F4FeMg (Cmmm), (100) slab, film thickness 13.3 Å / PBEsol / theoretical bandgap energy: 0.0 eV
NiPtZn2 (Pmmm), (110) slab, film thickness 6.4 Å / r²SCAN / electronic density of states near the Fermi level (within about 0.2 eV): 0.487 states/eV per atom
MgNb2O9Pb2Sr (P-3m1) / MACE-MPA-0 (machine-learned potential) / cell volume per atom: 14 Å³ per atom
Co7Mn (R-3m), copper-for-cobalt substitution (CuCo) (site 1 of 4), 1 out of 28 / PBEsol / a-axis length: 3.936 Å / c: 19.33 Å / average bond length at the dopant site (8 nearest neighbors): 2.434 Å / volume change per atom: 0.195 %